Computed values

PBEsol on HSE06 geometries predicts that an oxygen-for-arsenic substitution in ZB gallium monoarsenide (charge 0, spin 1/2, about C3v symmetry, nucleus: As with 4 Ga at 2.45 to 2.46 Å, 6.21 Å from the atom with the most spin, mean of 3 alike) (remark: this charge is never the stable one; the isotropic part lacks core polarization; in a test radical the isotropic part was over 25% off the all-electron value) has a ⁷⁵As isotropic hfcc of 53.9 MHz and a b(⁷⁵As) (anisotropic hf term, A∥ = a + 2b) of 5.02 MHz.